Simulation summary

Ag3Cu2Al3 (P3m1), neutral Al-on-Cu antisite (next to 3 Al and 9 Cu), 32-atom cell, from the pure elements | r2SCAN+D3(BJ) | defect formation enthalpy ΔH<sub>f</sub>: -0.23 eV
VCoSi (No. 166), Si<sub>Co</sub><sup>0</sup> (next to 2 Si and 6 V), 24-atom cell, from the pure elements | r2SCAN | defect formation enthalpy ΔH<sub>f</sub>: 0.46 eV
SrIn<sub>2</sub>N<sub>2</sub> (No. 194), V<sub>Sr</sub><sup>0</sup>, 40-atom cell, from the pure elements | HSE06 (remark: doubtful: it includes the strain energy of another functional's geometry) | defect formation enthalpy ΔH<sub>f</sub>: 5.41 eV
TiNbC (No. 160), V<sub>Ti</sub><sup>0</sup> (site 2 of 2), 24-atom cell, from the pure elements | mBEEF (remark: doubtful: it includes the strain energy of another functional's geometry) | defect formation enthalpy ΔH<sub>f</sub>: 4.46 eV